DFT results

pristine Al(111), ordered monolayer of the carboxylic acid C5H10O2 (R-COOH → RCOO* + ½ H2, R = butyl), 3.63 molecules per square nanometre, with 1 in the computational cell / rev-vdW-DF2 (remark: not checked against measurements; a thicker slab binds a little more weakly) / SAM formation energy per molecule vs the unfunctionalized surface and gas-phase precursor (negative if exothermic) -2.08 eV / areal reaction energy ΔE/A (uncoated surface and gas as reference, ΔE < 0 favorable) -7.6 eV/nm²
bare rutile TiO2(110), ordered monolayer of the phosphonic acid C7H9O3P (R-PO(OH)2 → RPO3H* + H*, R = benzyl, H* on a surface anion), 2.61 molecules per nm², 1 per cell / r2SCAN+rVV10 on rev-vdW-DF2 geometries (remark: not checked against measurements; sensitive to the slab's thickness) / SAM formation energy per molecule vs the unfunctionalized surface and gas-phase precursor (negative if exothermic) -3.16 eV
pristine Ir(111), ordered monolayer of the phosphonic acid C6H7O3P (R-PO(OH)2 → RPO3* + H2, R = phenyl), 3.93 molecules per square nanometre, with 2 in the computational cell / r2SCAN+rVV10 on rev-vdW-DF2 geometries (remark: not checked against measurements; a thicker slab probably binds a little more strongly) / SAM formation energy per molecule vs the unfunctionalized surface and gas-phase precursor (negative if exothermic) -1.48 eV
hydroxylated monoclinic ZrO$_2$(-111) at a bridging-OH density of 4.5 nm⁻², ordered monolayer of the silanetriol C6H8O3Si (O-H* + R-Si(OH)3 → O-Si(OH)2R* + H2O, R = phenyl), 2.25 molecules per square nanometre, with 1 in the computational cell / rev-vdW-DF2 (remark: not checked against measurements; the silanes aren't cross-linked; protons moved, so the layer isn't quite the equation's product; includes a rearrangement of the surface) / SAM formation energy per molecule vs the unfunctionalized surface and gas-phase precursor (negative if exothermic) -1.76 eV / areal reaction energy ΔE/A (uncoated surface and gas as reference, ΔE < 0 favorable) -4.0 eV/nm²
pristine Co(0001), ordered monolayer of the carboxylic acid C8H8O2 (R-COOH → RCOO* + ½ H2, R = benzyl), 3.17 molecules per square nanometre, with 1 in the computational cell / rev-vdW-DF2 (remark: not checked against measurements) / SAM formation energy per molecule vs the unfunctionalized surface and gas-phase precursor (negative if exothermic) -1.44 eV / areal reaction energy ΔE/A (uncoated surface and gas as reference, ΔE < 0 favorable) -4.6 eV/nm² / WF of the uncoated surface 5.23 eV
bare Rh(111), ordered monolayer of the alkyne C10H18 (R-C≡CH → RCC* + ½ H2, R = octyl), 4.02 molecules per nm², 1 per cell / optB88-vdW on rev-vdW-DF2 geometries (remark: not checked against measurements) / SAM formation energy per molecule vs the unfunctionalized surface and gas-phase precursor (negative if exothermic) -2.74 eV
pristine Nb(110), ordered monolayer of the phosphonic acid C6H7O3P (R-PO(OH)2 → RPO3H* + ½ H2, R = phenyl), 4.34 molecules per square nanometre, with 2 in the computational cell / r2SCAN+rVV10 on rev-vdW-DF2 geometries (remark: not checked against measurements) / SAM formation energy per molecule vs the unfunctionalized surface and gas-phase precursor (negative if exothermic) -3.62 eV / WF of the uncoated surface 4.68 eV
clean ZrN(100) surface, ordered monolayer of the thiol C18H38S (R-SH → RS* + ½ H2, R = octadecyl), 4.77 molecules per square nanometre, with 1 in the computational cell / optB88-vdW on rev-vdW-DF2 geometries (remark: not checked against measurements) / SAM formation energy per molecule vs the unfunctionalized surface and gas-phase precursor (negative if exothermic) -3.98 eV
bare wurtzite ZnO(10-10), ordered monolayer of the carboxylic acid C19H38O2 (R-COOH → RCOO* + H*, R = octadecyl, H* on a surface anion), 2.98 molecules per square nanometre, with 1 in the computational cell / optB88-vdW on rev-vdW-DF2 geometries (remark: not checked against measurements) / SAM formation energy per molecule vs the unfunctionalized surface and gas-phase precursor (negative if exothermic) -4.41 eV
bare RuAl(110), ordered monolayer of the alkyne C6H10 (R-C≡CH → RCC* + ½ H2, R = butyl), 3.19 molecules per nm², 2 per cell / optB88-vdW on rev-vdW-DF2 geometries (remark: not checked against measurements; r2SCAN+rVV10's magnetism here may be an artefact) / SAM formation energy per molecule vs the unfunctionalized surface and gas-phase precursor (negative if exothermic) -2.38 eV
clean NiAl(110) surface, ordered monolayer of the sulfonic acid C6H6O3S (R-SO3H → RSO3* + ½ H2, R = phenyl), 3.46 molecules per square nanometre, with 2 in the computational cell / BEEF-vdW on rev-vdW-DF2 geometries (remark: not checked against measurements) / SAM formation energy per molecule vs the unfunctionalized surface and gas-phase precursor (negative if exothermic) -1.75 eV / WF of the uncoated surface 4.91 eV